Simulation summary

formula, symmetry, system, functional, remark, theoretical VBM–CBM gap [eV]
Ni2ZrSnO6, R3, no spin, HLE17, -, 0.0
hexagonal Cr2MoVN4, #187, P-6m2 order with 9% unlike pairs, HSE06, -, 0.0
tetragonal Ca2CdPt4Ge3, #115, -, MS-B86bl, -, 0.0
Sr3Ag2Zn2As4, P-3m1, on the lattice of Sr3Ag2Zn2P4, PBEsol, -, 0.0
tetragonal Mg4Ga2N, #141, -, r2SCAN, -, 0.0
SrCaPd2Ga4Si2, C2, -, HSEsol, -, 0.0
tetragonal CrGaAl2, #139, -, vdW-DF-cx, -, 0.0
monoclinic Ag4Ge2S4TeSe, #8, +2% biaxial strain in the (001) plane, evGW0@r2SCAN, -, 1.4
SrIrGe3, I4mm, "+1.5% uniaxial strain along [110], other dimensions held", r2SCAN, -, 0.0
Y4Rh2Co2BC, I4/mmm, -1% uniaxial strain along [001], HSE06, -, 0.0
monoclinic Cd2Bi2O7, #12, -, r2SCAN, doubtful: the gap is so narrow that the bands may be crossed or inverted, 0.1
trigonal VWMoSe6, #156, on the lattice of NbWMoSe6, HSE06, -, 0.0
Fe3Pt12Al, P4/mmm, +1.5% biaxial strain in the (001) plane, HISS, -, 0.0
Ba2SiO4, P21/m, "-3.6% biaxial strain in the (100) plane, other dimensions held", r2SCAN-L, -, 5.1
MoS2, R-3m, on the lattice of NbS2, optB88-vdW, -, 0.0
triclinic C20H18F2N2O4, #2, at 0.5 GPa, HSE06+D3(BJ), doubtful: the cell isn't fully relaxed, 2.2